{"compound": "otherwise clean Ge(001)-2×1, strained by −1.5% in its plane", "system": "reaction SiH3* → SiH2* + H* (decomposition of an adsorbed fragment; the group's H moves to a surface Ge atom that is two bonds from its site, and its Si atom bonds to a surface Ge atom that is two bonds from its site) at the two atoms of one dimer (Ge-SiH3 and Ge-H), 2.48 nm² cell", "method": "r2SCAN+rVV10", "remark": "a state with two lone dangling bonds may have a lower, spin-polarized form", "length of the new H-Ge bond in the product [Å]": 1.54, "length of the new Si-Ge bond in the product [Å]": 2.45}